Simulation summary

| compound | space group | system | method | E_surf [J/m²] |
|---|---|---|---|---|
| Ag2GaBS4 | I-4, tetragonal | (100) slab, slab thickness = 5.5 Å | hybrid DFT (HSE06) | 0.46 |
| NiBi4 | P4/nbm | (100) surface, 6.5 Å film | DFT (PBEsol) | 0.49 |